Computed values

Mo2VReTe8 (Imm2), neutral vacancy on the Te sublattice (v_Te) (site 4 of 4), supercell size: 24 atoms, reference: pure elements by r²SCAN+rVV10 (remark: doubtful: the cell, or its vacuum, may be too small for this result) => formation energy 1.82 eV
MgCu9In2 (C2/m), neutral vacancy on the Cu sublattice (VCu) (site 2 of 3), supercell size: 36 atoms, reference: pure elements by vdW-DF2 (remark: doubtful: it includes the strain energy of another functional's geometry) => formation energy 0.25 eV